First-principles data

With rMS-RPBEl, we obtain for a neutral In vacancy (site 3 of 3) in In5AlAs6 in P-1 (36-atom cell) a density of states within about 0.4 eV of the Fermi energy of 0.433 states/eV per atom.

Calculations on a sheet of Mn2CoO6 in P-31m (N = 2 layers) with r2SCAN+D3(BJ) yield a net magnetization of 0.78 μ_B/atom.

Calculations on CaCu2Sb2O4Se2 in I4/mmm with HSE06+D3(BJ) yield a density of states within about 0.4 eV of the Fermi energy of 0.254 states/eV per atom.

Calculations on Mg substituting for S (site 1 of 3) in Cu2C3S3 in P-1 (1 in 12) with r2SCAN+SOC (remark: doubtful: it includes the strain energy of another functional's geometry) yield a substitutional energy of 0.85 eV.

With rev-vdW-DF2, we obtain for Nb5Te4 in I4/m a density of states within about 0.4 eV of the Fermi energy of 0.653 states/eV per atom.

With r²SCAN, we obtain for the (10-10) surface of ZrRuAl in P-62m (14.7 Å film) a mean NN distance of 2.603 angstrom, a slab thickness between the outermost nuclei of 12.80 angstrom and a minimum distance between any two atoms of 2.523 angstrom.

Calculations on the point defect V_{Pt}^{0} (site 1 of 2) in Pt2Ni12Si7 in P-6 (42-site supercell) with GGA-PBEsol yield a density of states within about 0.4 eV of the Fermi energy of 0.471 states/eV per atom.

Calculations on the SrAgAl2Si (010) surface in Imm2 (film thickness 10.9 Å) with v2-sregTM yield a density of states within about 0.2 eV of the Fermi energy of 0.369 states/eV per atom.

With r²SCAN, we obtain for the point defect Au_{Cu} (site 1 of 8) in RuCu8Al3 in P3m1 (12.5% Au-doped) a lattice constant a of 4.142 angstrom, a lattice parameter c of 10.36 angstrom, a mean distance between the dopant and its 14 nearest neighbours of 2.790 angstrom and a volumetric strain based on volume per atom of 4.573 %.

With DFT-LDA, we obtain for the Ti4Fe (110) surface in I4/m (film thickness 15.0 Å) a density of states within about 0.2 eV of the Fermi energy of 1.250 states/eV per atom.

With HSE, we obtain for the point defect P_{Si} (site 3 of 4) in GeSi3 in P-4m2 (1/24 substitution) (remark: doubtful: it includes the strain energy of another functional's geometry) a substitutional energy of 0.47 eV.

Calculations on the VMo4 (0001) surface in R-3m (film thickness 17.9 Å) with GGA-PBEsol yield a density of states within about 0.2 eV of the Fermi energy of 0.752 states/eV per atom.